Calculated properties

F6 Hg1 Pt1 [R-3m, No. 166] / SevenNet-0 (machine-learned potential) (remark: doubtful: it relaxed to a cell whose proportions differ from the given one's by over 8%) / enthalpy of formation: -1.30 eV atom⁻¹
Ga1 Hg1 Se1 Te1 [C2, No. 5] / PBE / enthalpy of formation: -0.19 eV atom⁻¹
Al5 Co2 Mn1 Ni1 Pt1 [Pm, No. 6] / optB86b-vdW (remark: doubtful: it includes the strain energy of another functional's geometry) / enthalpy of formation: -0.61 eV atom⁻¹
Cu2 Th1 [P6/mmm, No. 191] / r²SCAN+rVV10 / enthalpy of formation: -0.18 eV atom⁻¹
In2 N1 P1 [P-6m2, No. 187] / LDA (remark: doubtful: it includes the strain energy of another functional's geometry) / enthalpy of formation: 0.56 eV atom⁻¹
Mo1 S8 Sn2 W1 [Pmm2, No. 25] / r²SCAN+rVV10 (remark: doubtful: it includes the strain energy of another functional's geometry) / enthalpy of formation: -0.44 eV atom⁻¹
RuRh [P3m1] / PBE (remark: doubtful: it includes the strain energy of another functional's geometry) / enthalpy of formation: 0.02 eV atom⁻¹
Sb1 Se2 Te2 Ti1 [Pm, No. 6] / optB88-vdW (remark: doubtful: it relaxed to a cell whose proportions differ from the given one's by over 8%) / enthalpy of formation: -0.49 eV atom⁻¹
Mg4STe3 [P-4m2] / PBEsol+D3(BJ) (remark: doubtful: it includes the strain energy of another functional's geometry) / enthalpy of formation: -0.90 eV atom⁻¹
alpha-SnO [P4/nmm] / r2SCAN (remark: doubtful: it includes the strain energy of another functional's geometry) / enthalpy of formation: -1.35 eV atom⁻¹; vs experiment: formation enthalpy = -285.8 kJ/mol (romarchite)
FeCoPtNi [Pmmm] / SCAN (remark: doubtful: it includes the strain energy of another functional's geometry) / enthalpy of formation: -0.32 eV atom⁻¹
Hf1 Zr1 [P-6m2, No. 187] / PBE / enthalpy of formation: 0.00 eV atom⁻¹
Bi3AlO6 [Imm2] / PBE (remark: doubtful: it includes the strain energy of another functional's geometry) / enthalpy of formation: -1.47 eV atom⁻¹
O3 Si1 Zn1 [Imm2, No. 44], initially of Imm2 symmetry / r²SCAN+rVV10 (remark: doubtful: it includes the strain energy of another functional's geometry) / enthalpy of formation: -2.39 eV atom⁻¹; vs experiment: O3 Si1 Zn1 (phase not stated): formation enthalpy = -306.95 kcal/mol (298 K)
C1 S2 Zr2 [I4/mmm, No. 139] / PET-MAD-S 1.6 (machine-learned potential) (remark: doubtful: it includes the strain energy of another functional's geometry) / enthalpy of formation: -0.99 eV atom⁻¹
Al1 B3 N3 Sb1 [Pmm2, No. 25] / TPSS (remark: doubtful: it includes the strain energy of another functional's geometry) / enthalpy of formation: 0.06 eV atom⁻¹
Al1 In2 P1 Sb2 [I-4m2, No. 119] / PBE (remark: doubtful: it includes the strain energy of another functional's geometry) / enthalpy of formation: -0.15 eV atom⁻¹
Zr3Hf3N8 [R-3m] / PBEsol / enthalpy of formation: -1.68 eV atom⁻¹
As2S3, sheet / PBEsol / enthalpy of formation: -0.05 eV atom⁻¹
TiNb2N3 [Immm] / MACE-MPA-0 (machine-learned potential) / enthalpy of formation: -1.24 eV atom⁻¹
B1 In1 N1 Sb1 [P3m1, No. 156] / revTPSS (remark: doubtful: it includes the strain energy of another functional's geometry) / enthalpy of formation: 0.57 eV atom⁻¹
Ge4 S1 Sn1 Te4 [R3m, No. 160] / PBE (remark: doubtful: it includes the strain energy of another functional's geometry) / enthalpy of formation: -0.19 eV atom⁻¹
Pb2CGe [R3m] / SevenNet-l3i5 (machine-learned potential) / enthalpy of formation: 0.46 eV atom⁻¹
C4 Ru1 Sc3 [Immm, No. 71] / PET-OMat-S (machine-learned potential) / enthalpy of formation: -0.51 eV atom⁻¹